Simulation summary

amorphous InGaZnO4 quenched at 270 K/ps, In atom (bonded to 5 O; to 6 O without the defect; 3.96 Å from the defect) at interstitial H (charge -1; as a hydroxyl; nearest metals Zn at 2.4 Å, Ga at 2.4 Å, Ga at 2.8 Å, Ga at 3.4 Å and Ga at 3.6 Å) | LAK on r2SCAN geometries (remark: such values missed their lab check, which had only other elements; a learned potential made the glass; metals trap two of the electrons, and in HSE06 such forms are almost never as stable as charge +1; includes a lasting rearrangement of the glass) | quadrupole coupling C_Q of ¹¹⁵In: 198 MHz